LAK with a full core hole on r2SCAN geometries predicts that an O atom (neighbours Ga at 1.82 Å (which has 5 O), Ga at 1.85 Å (5 O)) in amorphous In-Ga oxide (In:Ga = 1:5) (defect-free, quenched sample 5, 1 eV broadening, energy scale calibrated to ZnO's measured peak) (remark: not checked against measurements; a learned potential made the glass) has a X-ray absorption cross-section σ at O K-edge peak 1 of 3 of 1.22 Mb, an O K-edge absorption cross section at the 2nd of 3 peaks of 0.65 Mb and an O K-edge XAS peak height (absolute cross section, 3rd of 3 peaks) of 0.48 Mb.
r2SCAN with half a core hole predicts that an O atom (neighbours Zn at 1.96 Å (which has 4 O), Zn at 1.98 Å (4 O), Zn at 2.03 Å (4 O), In at 2.20 Å (5 O); 2.44 Å from the defect) at an O vacancy (charge 0; the missing O was bonded to 2 In and 2 Zn; nearest metals In at 1.6 Å, In at 1.9 Å, Zn at 2.3 Å, Zn at 2.7 Å and Zn at 2.9 Å) in a-InGaZnO (In:Ga:Zn = 5:1:6) (broadened by 1 eV, energy scale aligned to the experimental peak of ZnO) (remark: not checked against measurements; a learned potential made the glass) has a cross-section at the top of the only O K-edge NEXAFS peak of 1.43 Mb.
r2SCAN with half a core hole predicts that an O atom (neighbours In at 2.05 Å (which has 4 O), In at 2.07 Å (5 O), In at 2.11 Å (5 O); 2.75 Å from the defect) at an O vacancy (charge 0; the missing O was bonded to 3 In; nearest metals In at 1.9 Å, In at 2.5 Å, In at 2.5 Å, In at 3.1 Å and In at 3.3 Å) in amorphous oxide of In and Zn in the atomic ratio 5:1 (broadened by 1 eV, energy scale aligned to the experimental peak of ZnO) (remark: not checked against measurements; a learned potential made the glass; it may ionize in a larger cell) has a X-ray absorption cross-section σ at O K-edge peak 1 of 5 of 0.80 Mb, an O K-edge absorption cross section at the 2nd of 5 peaks of 1.00 Mb, an O K-edge XAS peak height (absolute cross section, 3rd of 5 peaks) of 0.75 Mb, a σ_peak (O K-edge, peak 4 of 5) of 0.76 Mb and a σ_peak (O K-edge, peak 5 of 5) of 0.40 Mb.
LAK with a full core hole on r2SCAN geometries gives an O atom (neighbours Zn at 1.96 Å (which has 4 O), Zn at 2.00 Å (4 O), Zn at 2.12 Å (5 O), In at 2.23 Å (6 O)) in amorphous oxide of In and Zn in the atomic ratio 1:2 (melt-quench model no. 4, without defects, 1 eV smearing, energy calibration from the experimental ZnO peak position) (remark: not checked against measurements; a learned potential made the glass) a X-ray absorption cross-section σ at O K-edge peak 1 of 2 of 1.22 Mb and an O K-edge absorption cross section at the 2nd of 2 peaks of 0.73 Mb.
r2SCAN with half a core hole predicts that an O atom (of a hydroxyl; neighbours Zn at 1.93 Å (which has 4 O), Zn at 1.94 Å (4 O); H at 0.983 Å; 0.98 Å from the defect) at interstitial H (charge +1; as a hydroxyl; nearest metals Zn at 2.4 Å, Ga at 2.5 Å, Zn at 2.5 Å, In at 2.9 Å and In at 3.1 Å) in a-InGaZnO (In:Ga:Zn = 3:2:1) (broadened by 1 eV, energy scale aligned to the experimental peak of ZnO) (remark: not checked against measurements; a learned potential made the glass) has a X-ray absorption cross-section σ at O K-edge peak 1 of 4 of 0.83 Mb, an O K-edge absorption cross section at the 2nd of 4 peaks of 1.11 Mb, an O K-edge XAS peak height (absolute cross section, 3rd of 4 peaks) of 1.13 Mb and a σ_peak (O K-edge, peak 4 of 4) of 0.76 Mb.
LAK with a full core hole on r2SCAN geometries predicts that an O atom (neighbours Ga at 1.98 Å (which has 5 O), Zn at 2.04 Å (4 O), In at 2.09 Å (5 O), In at 2.21 Å (6 O)) in a-InGaZnO (In:Ga:Zn = 2:3:1) (melt-quench model no. 8, without defects, 1 eV smearing, energy calibration from the experimental ZnO peak position) (remark: not checked against measurements; a learned potential made the glass) has a X-ray absorption cross-section σ at O K-edge peak 1 of 3 of 0.78 Mb, an O K-edge absorption cross section at the 2nd of 3 peaks of 1.10 Mb and an O K-edge XAS peak height (absolute cross section, 3rd of 3 peaks) of 0.34 Mb.
LAK with a full core hole on r2SCAN geometries predicts that an O atom (of a hydroxyl; neighbours Zn at 2.01 Å (which has 4 O), Zn at 2.03 Å (4 O), In at 2.19 Å (6 O); H at 1.004 Å; 1.0 Å from the defect) at interstitial H (charge +1; as a hydroxyl; nearest metals Zn at 2.4 Å, Zn at 2.4 Å, In at 2.6 Å, Zn at 2.7 Å and In at 2.9 Å) in amorphous InGaZnO₄ cooled from the melt at 3 K/ps (broadened by 1 eV, energy scale aligned to the experimental peak of ZnO) (remark: not checked against measurements; a learned potential made the glass) has a cross-section at the top of the only O K-edge NEXAFS peak of 1.56 Mb.
LAK with a full core hole on r2SCAN geometries gives an O atom (neighbours Ga at 1.83 Å (which has 4 O), Ga at 1.86 Å (4 O), Zn at 1.94 Å (4 O)) in amorphous oxide of Ga and Zn in the atomic ratio 1:1 (melt-quench model no. 4, without defects, 1 eV smearing, energy calibration from the experimental ZnO peak position) (remark: not checked against measurements; a learned potential made the glass) a X-ray absorption cross-section σ at O K-edge peak 1 of 3 of 1.00 Mb, an O K-edge absorption cross section at the 2nd of 3 peaks of 1.06 Mb and an O K-edge XAS peak height (absolute cross section, 3rd of 3 peaks) of 0.39 Mb.
LAK with a full core hole on r2SCAN geometries gives an O atom (neighbours Ga at 1.91 Å (which has 5 O), In at 2.08 Å (5 O), In at 2.13 Å (5 O)) in amorphous oxide of In and Ga in the atomic ratio 1:1 (melt-quench model no. 5, without defects, 1 eV smearing, energy calibration from the experimental ZnO peak position) (remark: not checked against measurements; a learned potential made the glass) a X-ray absorption cross-section σ at O K-edge peak 1 of 3 of 0.73 Mb, an O K-edge absorption cross section at the 2nd of 3 peaks of 0.84 Mb and an O K-edge XAS peak height (absolute cross section, 3rd of 3 peaks) of 0.68 Mb.
LAK with a full core hole on r2SCAN geometries predicts that an O atom (neighbours Ga at 1.86 Å (which has 4 O), Zn at 2.00 Å (4 O), Zn at 2.01 Å (4 O), Zn at 2.16 Å (4 O)) in amorphous oxide of Ga and Zn in the atomic ratio 1:5 (melt-quench model no. 3, without defects, 1 eV smearing, energy calibration from the experimental ZnO peak position) (remark: not checked against measurements; a learned potential made the glass) has a X-ray absorption cross-section σ at O K-edge peak 1 of 3 of 0.97 Mb, an O K-edge absorption cross section at the 2nd of 3 peaks of 0.97 Mb and an O K-edge XAS peak height (absolute cross section, 3rd of 3 peaks) of 0.53 Mb.
r2SCAN with half a core hole gives an O atom (neighbours Zn at 1.93 Å (which has 4 O), Zn at 1.94 Å (4 O), Zn at 1.94 Å (4 O), In at 2.26 Å (6 O)) in amorphous oxide of In and Zn in the atomic ratio 1:3 (melt-quench model no. 5, without defects, 1 eV smearing, energy calibration from the experimental ZnO peak position) (remark: not checked against measurements; a learned potential made the glass) a X-ray absorption cross-section σ at O K-edge peak 1 of 3 of 0.79 Mb, an O K-edge absorption cross section at the 2nd of 3 peaks of 1.07 Mb and an O K-edge XAS peak height (absolute cross section, 3rd of 3 peaks) of 0.67 Mb.
r2SCAN with half a core hole predicts that an O atom (neighbours Ga at 1.84 Å (which has 4 O), Ga at 1.86 Å (4 O), Ga at 1.89 Å (5 O)) in amorphous oxide of Ga and Zn in the atomic ratio 2:1 (melt-quench model no. 3, without defects, 1 eV smearing, energy calibration from the experimental ZnO peak position) (remark: not checked against measurements; a learned potential made the glass) has a cross-section at the top of the only O K-edge NEXAFS peak of 1.55 Mb.